[r2SCAN+rVV10, against HSE06's band edges] CuGa3As2Te2 in #115, interstitial hydrogen atom: ionization energy of the deepest defect level, measured from the nearer band edge = 0.46 eV, donor depth below Ec = 0.46 eV, energy of the defect's acceptor level (E_VBM = 0) = 0.47 eV, E_f(H_i⁺, EF = E_VBM) = 1.52 eV
[r2SCAN, against HSE06's band edges] AlTaO4 in Pbcn, interstitial Mg: ionization energy of the deepest defect level, measured from the nearer band edge = 0.76 eV
[r2SCAN, against HSE06's band edges] K2NiF4-type Ca2SiO4 in #139, interstitial magnesium atom: ionization energy of the deepest defect level, measured from the nearer band edge = 0.69 eV
[r2SCAN+rVV10, against HSE06's band edges] In4AsP3 in P-43m, interstitial H: ionization energy of the deepest defect level, measured from the nearer band edge = 0.10 eV, donor depth below Ec = 0.10 eV, energy of the defect's acceptor level (E_VBM = 0) = 1.04 eV, E_f(H_i⁺, EF = E_VBM) = 0.90 eV
[r2SCAN+rVV10, against HSE06's band edges] BiSbTe3 in #160, interstitial nitrogen atom: ionization energy of the deepest defect level, measured from the nearer band edge = 0.19 eV
[r2SCAN, against HSE06's band edges] In3Ga5O12 in Ia-3d, interstitial C: ionization energy of the deepest defect level, measured from the nearer band edge = 0.82 eV
[r2SCAN, against HSE06's band edges] MgGa2GeN4 in #121, interstitial silver atom: ionization energy of the deepest defect level, measured from the nearer band edge = 0.74 eV
[r2SCAN, against HSE06's band edges] Sn3GeO5 in #4, interstitial aluminum atom: ionization energy of the deepest defect level, measured from the nearer band edge = 1.04 eV
[r2SCAN, against HSE06's band edges] BeZnSi2As4 in #82, germanium replacing arsenic: ionization energy of the deepest defect level, measured from the nearer band edge = 0.24 eV, energy of the defect's acceptor level (E_VBM = 0) = 0.24 eV, classical energy barrier to non-radiative capture at the defect = 2.52 eV, peak position of the acceptor luminescence band = 1.34 eV
[r2SCAN, against HSE06's band edges] ZnAl2GeN4 in #121, interstitial copper atom: ionization energy of the deepest defect level, measured from the nearer band edge = 0.53 eV
[r2SCAN, against HSE06's band edges] Cu2ZnSiTe2Se2 in #5, arsenic replacing selenium: ionization energy of the deepest defect level, measured from the nearer band edge = 0.16 eV, energy of the defect's acceptor level (E_VBM = 0) = 0.16 eV, classical energy barrier to non-radiative capture at the defect = 4.09 eV, peak position of the acceptor luminescence band = 1.11 eV
[r2SCAN+rVV10, against HSE06's band edges] YPtSb in F-43m, interstitial H: ionization energy of the deepest defect level, measured from the nearer band edge = 0.15 eV, donor depth below Ec = 0.71 eV, energy of the defect's acceptor level (E_VBM = 0) = 0.15 eV, E_f(H_i⁺, EF = E_VBM) = 1.60 eV